crystal, space group, functional, ΔHf [eV/atom], measured
trigonal Nb10Ge6S, P-31m, r²SCAN, -0.6, -
cubic ZnMn2Te4, Fd-3m, r²SCAN, -0.5, -
tetragonal GeS2, I-42d, r²SCAN+rVV10, -0.4, GeS2 (phase not stated): formation enthalpy -125.4 kJ/mol (298 K)
tetragonal LaSnO, P4/nmm, rev-vdW-DF2, -2.3, -